Simulation summary

r²SCAN run on SnTi₄GeN₂ (P6̄m2) finished: Ge 4s orbital occupancy per atom = 1.5, occupied Ge 4s band center relative to the Fermi level = -9.09 eV, Ge 4p orbital occupancy per atom = 2.9, occupied Ge 4p band center relative to the Fermi level = -3.55 eV, N 2p orbital occupancy per atom = 4.1, occupied N 2p band center relative to the Fermi level = -5.72 eV
r2SCAN+rVV10 run on PaSc₃Rb₃S₈ (R3̄m) finished: ΔHf = -2.00 eV atom⁻¹
r²SCAN run on SnIrRhMg (F4̄3m) finished: Sn 5p orbital occupancy per atom = 2.9, occupied Sn 5p band center relative to the Fermi level = -4.83 eV
r²SCAN run on Sn₂Sc₂Y₂O (I4/mmm) finished: ΔHf = -1.55 eV atom⁻¹
r²SCAN run on Zn₄Ag₃ (P6₃/m) finished: ΔHf = -0.03 eV atom⁻¹
HSE06 run on PmO₃H₃ (P6₃/m) (remark: 4f levels left out) finished: calculated energy gap = 5.43 eV
r²SCAN run on MgRhAu2 (I4/mmm) finished: Rh 4d orbital occupancy per atom = 8.7, occupied Rh 4d band center relative to the Fermi level = -1.63 eV, Au 5d orbital occupancy per atom = 9.8, occupied Au 5d band center relative to the Fermi level = -4.70 eV
r2SCAN+rVV10 run on BaAsF (C2/m) finished: CIELAB lightness = 66, CIELAB red-green coordinate a* = -1, CIELAB b* = -3, chroma (C*ab) = 3
r²SCAN run on Au6Zn8Ge (R-3) finished: EFG tensor eigenvalue Vzz for Ge = 9.61 ×10²¹ V/m², η of the EFG at Ge = 0.00, absolute value of eQV_zz/h at the germanium nucleus = 45.5 MHz, max. NQR freq. (Ge) = 7.59 MHz
r²SCAN run on Ba3Ni7Al2 (R-3m) finished: unscreened free-carrier plasma energy ħω_p = 2.78 eV, lowest plasmon energy ħω_pl = 10.15 eV, −ε1/ε2 at 633 nm = 0.39, solar absorptance of an opaque sample = 40 %, luminous transmittance T_lum for a 10 nm thin film = 34 %, width of the hyperbolic region = 0.00 eV
r²SCAN run on RhBa₂N₂ (I4/mmm) finished: EFG tensor eigenvalue Vzz for N = -5.70 ×10²¹ V/m², η of the EFG at N = 0.26, absolute value of eQV_zz/h at the nitrogen nucleus = 2.82 MHz, max. NQR freq. (N) = 2.29 MHz
r²SCAN run on Ag₅NiMg₆ (Immm) finished: CIELAB lightness = 88, CIELAB red-green coordinate a* = -3, CIELAB b* = -5, chroma (C*ab) = 6